Computed values

compound  symmetry  system  measured  method  result
ordered Sc$_{0.5}$In$_{0.5}$N  P3m1  -  -  DFT-PBEsol  density 5.314 g/cm³; mean distance to the nearest neighbour 2.110 Å; lattice constant a 3.565 Å; lattice constant c 10.66 Å; mean distance from the In site to its 4 nearest neighbours 2.162 Å
zinc-blende InP  F-43m  -1.5% biaxial strain in the (001) plane  unstrained InP (zincblende, F-43m): density 4.8 g/cm³  DFT-PBEsol  density 4.827 g/cm³; mean distance to the nearest neighbour 2.536 Å; shortest distance from In to its first shell of neighbours 2.536 Å; longest distance from In to its first shell of neighbours 2.536 Å; strain normal to the (001) plane 1.651 %
WC-type MoC  -  -  density 8.65 g/cm³ (γ, hexagonal), a = 2.9, c = 2.82 Å (γ, WC type, phase in sintered diamond-Mo composite, X-ray diffraction)  DFT-PBEsol  density 8.825 g/cm³; mean distance to the nearest neighbour 2.181 Å; lattice constant a 2.891 Å; lattice constant c 2.806 Å; mean distance from the C site to its 6 nearest neighbours 2.181 Å
VWCN  P3m1  -  -  DFT-PBEsol  density 11.48 g/cm³; mean distance to the nearest neighbour 2.116 Å; lattice constant a 2.824 Å; lattice constant c 5.463 Å; mean distance from the V site to its 6 nearest neighbours 2.109 Å
Ga$_{2}$PN  P$\bar{4}$m2  -  -  DFT-PBEsol  density 4.981 g/cm³; mean distance to the nearest neighbour 2.099 Å; lattice constant a 3.523 Å; lattice constant c 4.953 Å; mean distance from the N site to its 4 nearest neighbours 2.038 Å
rhombohedral LaOF  R$\bar{3}$m  -  a = 4.051, c = 20.038 Å (γ); LaOF (phase not stated): density 6.02 g/cm³  DFT-PBEsol  density 6.204 g/cm³; mean distance to the nearest neighbour 2.439 Å; lattice constant a 4.011 Å; lattice constant c 20.05 Å; mean distance from the La site to its 8 nearest neighbours 2.480 Å
intermetallic AgCuSn  R3m  -  -  DFT-r2SCAN  density 8.753 g/cm³; mean distance to the nearest neighbour 2.679 Å; lattice constant a 3.161 Å; lattice constant c 19.08 Å; mean distance from the Cu site to its 12 nearest neighbours 2.925 Å
intermetallic LiIn  Pm$\bar{3}$m  -  LiIn (Fd-3m): density 5.158 g/cm³ (single crystal, 293 K)  DFT-PBEsol  density 5.407 g/cm³; mean distance to the nearest neighbour 2.896 Å; lattice constant a 3.344 Å; mean distance from the In site to its 8 nearest neighbours 2.896 Å